Compound & Space group & System & Theory & Result & experimental value \\
\hline
ordered Mg0.25Hg0.75S & P-43m & - & G₀W₀@r2SCAN & calculated smallest vertical QP gap minus fundamental QP gap (G₀W₀ without e–h interaction) 0.00 eV & - \\
Ca4Au5Ge3 & Cm & - & DFT (r2SCAN) & bulk elastic modulus 75 GPa & - \\
strontium metasilicate (SrSiO3) & R-3m & temperature: 300, mass of: Sr, mass: 226.0 & Boltzmann equation in r2SCAN, with Sr's mass set to 226 & wave-like tunneling fraction of the lattice thermal conductivity at 300 K from the Boltzmann transport equation in r2SCAN with the mass of one element altered 6.72 %; 4-phonon to total scattering rate ratio τ_4ph⁻¹/τ_tot⁻¹ for heat-carrying modes with one element's mass rescaled (phonon BTE, r2SCAN, 300 K) 8.8 %; Λ50 at 300 K (phonon BTE, r2SCAN, mass of one element changed) 22.0 nm; lattice thermal conductivity along the a axis at 300 K from the Boltzmann transport equation in r2SCAN with the atomic mass of one element changed 6.53 W/(m·K); phonon thermal conductivity along the b axis at T = 300 K from r²SCAN Boltzmann transport calculations with the mass of one atomic species modified 6.53 W/(m·K); r²SCAN Boltzmann transport lattice thermal conductivity κ_lat along c at 300 K with an artificial mass for one element 8.76 W/(m·K) & - \\
RbGe3As3 & Pnma & - & r2SCAN+rVV10 & magnetic moment 0.00 Bohr magnetons per atom & - \\
MgCd2ZnO4 & Imma & - & hybrid DFT (HSE06) & calculated Eg (direct) 1.92 eV & - \\
Hg2Mo2O7 & P-1 & (10-1) facet & DFT (r2SCAN) & γ_surf 0.26 J m⁻² & - \\
CuGa2AsSe2 & I-4m2 & - & hybrid DFT (HSE06) & smallest HSE06 direct gap between the first and second conduction bands near the band edge (up to 5 eV) 1.52 eV & - \\
Ca2LaAgF8 & I4/mmm & - & r2SCAN+rVV10 & bulk elastic modulus 87 GPa & - \\
InIrO4 & P21/c & - & r2SCAN+DMFT at 600 K with no U on the anions & ∫σ_DMFT(ω)dω/∫σ_band(ω)dω for ħω below 0.5 eV 97 %; daylight transmittance at a film thickness of 10 nm from dynamical mean-field theory 59.4 %; DMFT-calculated solar-weighted absorptance of the optically smooth metal 69 %; α_DMFT(λ = 633 nm) 23.6 per μm; DMFT-calculated reflectivity R at λ = 633 nm 26 %; Eg from paramagnetic DMFT optics 0.0 eV & - \\
W3Fe3N & Fd-3m & - & DFT (r2SCAN) & average volume per atom 12.2 Å³ per atom & - \\
MgHgTe2 & I-42d & - & DFT (r2SCAN) & modulus of rigidity 14 GPa; Young's modulus of elasticity 36 GPa & - \\
PrGeSi & Imma & - & DFT (r2SCAN) & mean interband contribution to Im ε between 800 and 2500 nm 43.3; ⟨σ_abs⟩/V over the 700–1350 nm band for a small sphere in H₂O 4.3 μm² per μm³; ⟨σ_abs⟩/V over the 400–700 nm band for a small sphere in H₂O 15.8 μm² per μm³ & - \\
ZrMnSi & Pnma & - & DFT (r2SCAN) & average volume per atom 16.2 Å³ per atom & - \\
tetragonal hafnium dioxide & - & - & DFT (r2SCAN) & κ_lat along the a axis at 300 K from the phonon Boltzmann equation in r2SCAN 4.14 W/(m·K); lattice thermal conductivity along the b axis at 300 K (BTE, r2SCAN) 4.14 W/(m·K); κL,c(300 K) from DFT (r2SCAN) + phonon BTE 3.47 W/(m·K); phonon mean free path at which the normalized cumulative κL reaches 0.5 (BTE with r2SCAN, T = 300 K) 1.5 nm; directionally averaged lattice thermal conductivity κl at 300 K for a monoisotopic composition (Peierls–Boltzmann equation, r2SCAN) 3.92 W/(m·K); four-phonon scattering fraction for heat-carrying modes at 300 K from the Boltzmann transport equation with r2SCAN 16.5 % & HfO2 (monoclinic, P21/c): thermal conductivity = 1.67 W/(m K) (311 K), thermal conductivity = 1.14 W/(m K) \\
BaYCuS3 & Cmcm & gap: HSE06, wavelength: 589, thickness: 500 & r2SCAN with independent particles and HSE06's gap & variation of the optical absorption onset with polarisation 0.46 eV; α(589 nm) 0.00 per μm; theoretical maximum solar cell efficiency for a film 500 nm thick 5.7 %; ε∞ (IPA) 5.76 & - \\
Cu4CdZnSn2S8 & P-42m & - & strained cells' levels (r2SCAN, without spin-orbit coupling) & valence-band deformation potential 1.8 eV & - \\
Sc6Ni2Sn & Immm & - & DFT (r2SCAN) & E_f -0.45 eV atom⁻¹ & - \\
Sc7As3Te6 & C2/m & - & r2SCAN+rVV10 & E_f -1.49 eV atom⁻¹ & - \\
Zr3GaN & Cmcm & - & DFT (r2SCAN) & phonon-limited resistivity at 300 K along the most conductive direction (r2SCAN, with any spin-orbit correction) 17.45 μΩ·cm & - \\
Na2VS2F & P-3m1 & - & Boltzmann equation in r2SCAN+rVV10 & proportion of κL due to wave-like phonon tunnelling at 300 K (Boltzmann equation, r2SCAN) 6.40 %; mean relative phonon linewidth at 300 K (BTE, r2SCAN) 2.54 % & - \\
tetradymite-type Hf2PTe2 & - & - & the Boltzmann equation for a metal (r2SCAN, scaled by Ziman's formula, with PBEsol's spin-orbit correction) & electrical resistivity due to phonon scattering at 77 K in the Ziman approximation, using r2SCAN with any correction for spin-orbit interaction 8.87 μΩ·cm & - \\
kesterite-type CZGeS & - & - & strained cells' levels (r2SCAN, without spin-orbit coupling) & conduction-band deformation potential 6.3 eV & - \\
Sr4TlSn3 & Pmm2 & - & G₀W₀@r2SCAN & excited-electron lifetime at 2 eV from one-shot GW 5.8 fs; λ_IMFP of electrons at an energy of 2 eV (G0W0) 2.5 nm; λ_IMFP of electrons at an energy of 5 eV (G0W0) 0.7 nm; hot-hole lifetime at 2 eV (G0W0) 3.1 fs; inelastic scattering length of holes at 2 eV in the G0W0 approximation 1.2 nm & - \\
Sc2Ti2N3 & C2/m & - & DFT (r2SCAN) & E_f -1.78 eV atom⁻¹ & - \\